| compound | symmetry | functional | result |
|---|---|---|---|
| GeH$_2$Br$_2$ | P2$_1$, #4 | r²SCAN+D4 | volume per atom 25 A^3/atom |
| CuNi$_4$Eu | P6$_3$/mmc, #194 | DFT (r2SCAN) | volumetric mass density 8.97 g/cc; E$_{hull}$ (compound itself excluded from the hull) 7 meV/atom; cohesion energy 4.23 eV atom⁻¹; Fermi-level density of states 1.21 per eV per atom |
| CsPbLaF6 | P3 | r²SCAN+rVV10 | volumetric mass density 6.53 g/cc; E$_{hull}$ (compound itself excluded from the hull) 19 meV/atom; cohesion energy 5.03 eV atom⁻¹ |
| NiCoFeGe | F$\bar{4}$3m, #216 | DFT (r2SCAN) | E$_{form}$ -0.1 eV atom⁻¹ |
| AlGe$_2$As$_3$ | R3m, #160 | DFT (r2SCAN) | volume per atom 23 A^3/atom |
| CuS | Fm-3m | DFT (PBE) | net spin moment 0.0 μ_B/atom |
| CaIF | P4/nmm, #129 | hybrid DFT (HSE06) | computed VBM–CBM gap 5.2 eV |
| Mn$_2$LaCaGe$_4$ | I$\bar{4}$m2, #119 | DFT (r2SCAN) | largest atom-resolved magnetic moment 3.74 Bohr magnetons; magnetization 0.02 T; absolute value of the spin polarization at E$_F$ 41 %; energy change from FM to the most stable non-FM ordering -136.1 meV per magnetic atom |
| PdNa$_2$S$_2$ | Cmc2$_1$, #36 | DFT (r2SCAN) | net spin moment 0.0 μ_B/atom |
| BiLiSe$_2$ | Fd$\bar{3}$m, #227 | HSEsol | E$_{form}$ -0.8 eV atom⁻¹ |
| ZrPCl | Pmmn, #59 | vdW-DF3-opt2 | E$_{form}$ -1.4 eV atom⁻¹ |
| Rh$_5$Mg$_2$GeB$_2$ | P4/mbm, #127 | DFT (PBE) | net spin moment 0.0 μ_B/atom |